Calculations on NiP<sub>2</sub>Si in P-4m2 with PET-OMat-S (machine-learned potential) (remark: without LO-TO splitting) yield a highest Γ-point phonon frequency of 501 1/cm.

Calculations on AlGa<sub>3</sub>Sb<sub>4</sub> in Amm2 (ε_[001] = +1.2%, uniaxial) with SOGGA (remark: without LO-TO splitting) yield a highest Γ-point phonon frequency of 325 1/cm.

Calculations on TaMoRu4Pt2 in I4/mmm with HSE06 (remark: without LO-TO splitting) yield a highest Γ-point phonon frequency of 261 1/cm.

With PBEsol, we obtain for Al<sub>2</sub>InSb<sub>3</sub> in Imm2 (remark: without LO-TO splitting) a highest Γ-point phonon frequency of 306 1/cm.

Calculations on BaGa<sub>2</sub>GeZn in I-4m2 with SevenNet-0 (machine-learned potential) (remark: without LO-TO splitting) yield a highest Γ-point phonon frequency of 139 1/cm.

With r²SCAN+D3(BJ), we obtain for Al<sub>2</sub>N<sub>2</sub>Zr in R-3m (fixed Sc<sub>2</sub>ZrN<sub>2</sub> cell) (remark: without LO-TO splitting) a highest Γ-point phonon frequency of 433 1/cm.

With PBE0+SOC, we obtain for HgPbS<sub>2</sub> in P-4m2 (2 GPa) (remark: without LO-TO splitting) a highest Γ-point phonon frequency of 273 1/cm.

Calculations on HfNi<sub>2</sub>Zr<sub>3</sub> in P4mm with r2SCAN (remark: without LO-TO splitting) yield a highest Γ-point phonon frequency of 223 1/cm.

With HSE06, we obtain for GaAl5SbAs5 in P3m1 (remark: without LO-TO splitting) a highest Γ-point phonon frequency of 391 1/cm.

With HSE06, we obtain for AlBaInPd in R3m (remark: without LO-TO splitting) a highest Γ-point phonon frequency of 258 1/cm.

Calculations on RuSi<sub>2</sub>V<sub>5</sub> in P-4m2 with HSE06 (remark: without LO-TO splitting) yield a highest Γ-point phonon frequency of 397 1/cm.

Calculations on SnO in P63mc with vdW-DF2 (remark: without LO-TO splitting) yield a highest Γ-point phonon frequency of 490 1/cm.

With r2SCAN, we obtain for AsGeNi<sub>2</sub>Y in I4mm (fixed YNi<sub>2</sub>GeP cell) (remark: without LO-TO splitting) a highest Γ-point phonon frequency of 294 1/cm.

Calculations on RhSn<sub>2</sub> in I4/mcm (+1% biaxial strain parallel to (001)) with r2SCAN (remark: without LO-TO splitting) yield a highest Γ-point phonon frequency of 228 1/cm.

Calculations on Cd<sub>5</sub>S<sub>4</sub>Se in R3m with PET-OMat-S (machine-learned potential) (remark: without LO-TO splitting) yield a highest Γ-point phonon frequency of 279 1/cm.

With PBEsol, we obtain for MgTi2Ir in Fm-3m (remark: without LO-TO splitting) a highest Γ-point phonon frequency of 337 1/cm.